Computed values

Ge1 Mn2 in Fmmm, #69; HISS; computed band gap 0.00 eV
Br3 Ca2 Cl1 in Pm, #6, Bi_Ca center (next to 5 Br and 1 Cl), 1 in every 8 substituted; r²SCAN; net spin moment of the cell 0.998 μB; largest spin moment on one atom 0.443 μB
BaIr in P63/mmc, (11-20) surface, 10.5 Å film; HSE06; work function 2.35 eV
Ir1 Ru1 Sc1 Zr1 in F-43m, #216, (1 1 0) facet, 9.1 Å thick film; HSE06 (remark: doubtful); density of states within about 0.2 eV of the Fermi level 0.485 states/eV per atom
Ga2 Nb3 Ti1, thin film exposing the (010) face, thickness ≈ 13 Å, indices referred to the ordered cell, Al substituted for the outermost Ga; LDA; work function 4.30 eV
Al2 As1 B2 N3 in Cm, #8, (0 1 0) facet, 6.6 Å thick film; GGA-PBEsol; ionization energy 4.50 eV
Rb4Au2O in C2/m, (010) surface, 4.3 Å film; HSE06; computed smallest direct gap 2.106 eV
Br2 Cl4 Mo1 Rb2 in I4/mmm, #139; PBEsol+DMFT; largest lasting moment of a d shell in the paramagnet 1.858 μB; largest instantaneous moment of a d shell 2.270 μB
Ag2 K1 Rb3 Sb2 in Pm, #6, Na_K center, 1 in every 4 substituted; GGA-PBEsol; substitution energy 0.27 eV
triclinic CuWO4 in P-1, Ca substituting for W, 1 in 4; AM05 (remark: not the ground state); net spin moment of the cell 2.008 μB; largest spin moment on one atom 0.590 μB
Al1 Mn3 Nb2 in P6_3/mmc, #194, Hf_Nb center, 1 in every 12 substituted; HSE06; density of states within about 0.4 eV of the Fermi level 0.549 states/eV per atom; spin polarisation near the Fermi level 7.04 %; net spin moment of the cell 51.1 μB; largest spin moment on one atom 3.938 μB
Zr4NbGa3 in I4/mcm, (101) surface, 11.7 Å film; GGA-PBEsol; work function 3.77 eV
In4GaAs2Sb3 in Imm2, (010) surface, 8.9 Å film; GGA-PBEsol; computed smallest direct gap 0.308 eV
NaCaCoH6 in F-43m, neutral Ca vacancy, 36-atom cell; GGA-PBEsol; net spin moment of the cell 2 μB; largest spin moment on one atom 0.474 μB
Ca4SeTe3 in Cmmm, I substituting for Se, 1 in 4; r²SCAN; substitution energy 1.61 eV
As3 Br1 Hg2 in C2/c, #15, (1 0 0) facet, 8.0 Å thick film; HISS; computed band gap 2.32 eV